Simulation summary

Compound	System	Method	Bader charge of the reacting Al atom at the transition state [e]	Bader charge of the reacting F atom at the transition state [e]	Bader charge of the reacting Si atom at the transition state [e]	Bader charge of the reacting Cl atom at the transition state [e]
fluorinated α-Al2O3(0001), with 15.3 F per nm²	ligand transfer F* + SiCl4 → Cl* + SiFCl3, which hands Cl to a top Al atom (originally bonded to 3 O and 3 F), 1.37 nm² cell	r2SCAN+rVV10	2.62	-0.90	3.02	-0.74